low-density amorphous InGaZnO4 (4.75 g/cm³), sample 1, generated by quenching, no defect introduced; LAK ΔSCF on r2SCAN geometries (remark: such values missed their lab check; a learned potential made the glass); change in the average core-level separation E_b(O 1s) − E_b(In 3d) compared with the In2O3 crystal 0.08 eV; change in the average O 1s − Ga 2p binding energy difference relative to crystalline β-Ga2O3 -0.25 eV; change in the average core-level separation E_b(O 1s) − E_b(Zn 2p) compared with the ZnO crystal -0.38 eV